First-principles data

Task: estimate the PBE+D3(BJ) result for In$_4$Al$_3$GaS$_2$Se$_6$ [P3m1, no. 156].
Answer: mean atomic volume 25.9 Å^3/atom

Task: estimate the rSCAN result for the neutral N interstitial in θ-Al$_2$Cu (Al-rich limit, 24-atom supercell) (remark: doubtful: it includes the strain energy of another functional's geometry).
Answer: formation enthalpy -1.44 eV

Task: estimate the DFT (PBEsol) result for a (110)-oriented B2 CoAl surface [Pm$\bar{3}$m, no. 221] (6.0 Å thick film).
Answer: average DOS within approximately ±0.2 eV of the Fermi level 0.864 states/eV per atom

Task: estimate the DFT (PBEsol) result for a (010)-oriented HfZrCN surface [P2$_1$/m, no. 11] (6.5 Å thick film).
Answer: electron work function 3.43 eV